DFT results

At the TASK level, LuRh<sub>3</sub>B<sub>2</sub> (P6/mmm) (remark: not checked against measurements) shows a Sharvin conductance per unit area through the (0001) plane of 0.979 ×10¹⁵ S/m², a Sharvin conductance per unit area through the (10-10) plane of 0.320 ×10¹⁵ S/m², a Sharvin conductance per unit area through the (11-20) plane of 0.325 ×10¹⁵ S/m², a Sharvin conductance per unit area through the (10-11) plane of 0.834 ×10¹⁵ S/m² and an orientation-averaged ballistic conductance per unit area of 0.595 ×10¹⁵ S/m².